Calculations on cubic zinc-blende Al0.67Sc0.33N with 8.33% of the cations substituted by Ca and 8.33% by Ti (unstressed, disorder represented by a single Al24Sc16Ti4Ca4N48 quasirandom cell) with r2SCAN+rVV10 yield an effective coordination number of Ti of 3.9, a mean bond length of Ti of 1.927 Å, an effective coordination number of N of 3.6 and a mean bond length of N of 1.970 Å. With r2SCAN+rVV10, we obtain for antipolar o-ZrO2 (Pbca) with Ti substituted at 12.5% of the cation sites (in-plane lattice fixed to the polar phase's (111) plane at -2% biaxial strain, most stable orientation of this phase, one Zr28Ti4O64 special quasirandom structure) an effective coordination number of Ti of 6.4, a mean bond length of Ti of 2.028 Å, an effective coordination number of Zr of 6.8, a mean bond length of Zr of 2.132 Å, an effective coordination number of O of 3.4 and a mean bond length of O of 2.114 Å. With r2SCAN+rVV10, we obtain for titanium-doped tetragonal-phase Hf0.75Zr0.25O2 (P42/nmc), doping level 3.12% of cation sites (unstressed, disorder represented by a single Hf23Zr8TiO64 quasirandom cell) an effective coordination number of Ti of 4.1, a mean bond length of Ti of 1.880 Å, an effective coordination number of Hf of 6.6, a mean bond length of Hf of 2.136 Å, an effective coordination number of Zr of 6.7 and a mean bond length of Zr of 2.153 Å.